Computed values

formula  system  theory  remark  surface stress along the cell's 5.43 Å edge (positive if tensile) [N/m]  surface stress perpendicular to the cell's 5.43 Å edge (positive if tensile) [N/m]  magnitude of the shear surface stress along the cell's 5.43 Å edge [N/m]
freestanding (110) film of cubic-phase CeO2 (fluorite, space group Fm-3m) with a thickness of 8 cation layers  each surface carrying 4 added HF per 42 Å²  r2SCAN+rVV10  not checked against measurements  0.08  -0.52  0.05